Simulation summary

[r²SCAN+SOC] V3Mo2 (R-3m), -0.75% uniaxial strain along [0001]: cell volume per atom = 14.1 Å^3/atom
[optB88-vdW] Nb2AlC (R3m): D(E) averaged from about 0.2 eV below to about 0.2 eV above E_F = 0.394 states/eV per atom, ⟨v_F⟩ = 4.835 10⁵ m/s
[HSE] Ir2RhAl3 (Cmmm), -2% biaxial strain in the (001) plane (remark: doubtful: the average over energy may be far from the value at the Fermi level itself, and can even change the other way): D(E) averaged from about 0.2 eV below to about 0.2 eV above E_F = 0.184 states/eV per atom
[r²SCAN] ScAlN2 (Pmmn), +3% uniaxial strain along [100]: unit cell dimension a = 3.097 Å, b = 4.337 Å, cell length c = 6.018 Å, density = 4.107 g/cc, avg. NN distance r_NN = 2.101 Å, minimum distance from N to its nearest neighbors = 2.061 Å
[r²SCAN] MgCdZn4Te6 (Pmm2) (remark: without LO-TO splitting): top zone-centre optical mode = 295 cm^-1
[MACE-MPA-0+D3(BJ) (machine-learned potential)] Na2Al2S3Se (C2): formation enthalpy = -1.24 eV atom⁻¹
[HSE] LaIrAl (P-62m) (remark: doubtful: it includes the strain energy of another functional's geometry): formation enthalpy = -0.88 eV atom⁻¹
[GGA-PBEsol] KCdSbBrCl5 (P1): unit cell dimension a = 6.824 Å, b = 6.878 Å, cell length c = 6.904 Å, density = 3.131 g/cc, avg. NN distance r_NN = 2.696 Å